Simulation summary

ScAlN2(100) (Pmc2_1) [wurtzite (11-20)] contacted by Nb2C(100) (Pnma) by r2SCAN+rVV10 with HSE06 band edges (remark: this method failed a lab check: a barrier's change between two metals on one substrate) -> electron barrier height 1.49 eV, hole barrier height 2.72 eV
NiSi2(111)/1L-WSSe (S side down) contact by r2SCAN+rVV10 with HSE06 band edges (remark: this method failed a lab check: a barrier's change between two contacts, against spectra) -> electron barrier height 0.482 eV, hole barrier height 1.45 eV
SrCaGe(100) (Pnma) contacted by Ag3Sn(001) (Pmmn), coincidence cell 3 by r2SCAN+rVV10 with HSE06 band edges (remark: this method failed a lab check: a barrier's change between two metals on one substrate) -> electron barrier height 0.685 eV, hole barrier height 0.172 eV
Li3NbO4(100) (I-43m) contacted by Au(110) (Fm-3m), coincidence cell 3 by r2SCAN+rVV10 with HSE06 band edges (remark: this method failed a lab check: a barrier's change between two metals on one substrate) -> electron barrier height 2.26 eV, hole barrier height 3.23 eV
CsF(100) (Fm-3m) contacted by Ag(100) (Fm-3m) by r2SCAN+rVV10 with HSE06 band edges (remark: this method failed a lab check: a barrier's change between two metals on one substrate) -> electron barrier height 3.18 eV, hole barrier height 4.17 eV
ScN(100) (Fm-3m) contacted by TaN(100) (Fm-3m) by r2SCAN+rVV10 with HSE06 band edges (remark: this method failed a lab check: a barrier's change between two metals on one substrate) -> electron barrier height -0.209 eV, hole barrier height 1.13 eV
PtGe/GaAs(100) by r2SCAN with HSE06 band edges (remark: this method failed a lab check: a barrier's change between two contacts on one III–V crystal; this method failed a lab check: a barrier's change between two nitrides or other such compounds on Si or Ge) -> electron barrier height 0.692 eV, hole barrier height 0.534 eV
Im-3m Nb(110) on F-43m AlSb(110) by r2SCAN+rVV10 with HSE06 band edges (remark: this method failed a lab check: a barrier's change between two metals on one substrate) -> electron barrier height 0.804 eV, hole barrier height 0.750 eV